Al4AsPSb2 (space group P-42m) / r²SCAN+D3(BJ) / electron band mass: 0.22 m_e
CoNiSi$_{2}$ (010) surface (space group No. 26), 5.8 Å thick layer / PBEsol / electron work function: 4.37 eV